stannite-type Cu2HgSnSe4 by DFT (PBEsol) -> unit cell dimension a 5.826 Å, lattice constant c 11.42 Å, calculated density 6.532 g/cm³, mean nearest-neighbor separation 2.453 Å [expt.: a = 5.825 Å (tetragonal), density 6.47 g/cm³ (tetragonal)]
NaLiTa2O6 (R32) by DFT (PBEsol) -> unit cell dimension a 5.358 Å, lattice constant c 13.63 Å, calculated density 7.171 g/cm³, mean nearest-neighbor separation 2.021 Å
ordered Sn0.3125Ge0.0625Si0.625 (P2, No. 3) by DFT (r2SCAN) -> unit cell dimension a 5.780 Å, unit-cell parameter b 11.62 Å, lattice constant c 5.815 Å, calculated density 4.028 g/cm³, mean nearest-neighbor separation 2.461 Å, β (conventional cell) 90.15 degrees
Pb3Hg2Te5 (C2/m), -2.4% biaxial strain in the (100) plane by DFT (PBEsol) -> unit cell dimension a 14.93 Å, unit-cell parameter b 4.349 Å, lattice constant c 10.55 Å, calculated density 9.157 g/cm³, mean nearest-neighbor separation 3.051 Å, distance from lead to the closest atom in its first coordination shell 3.144 Å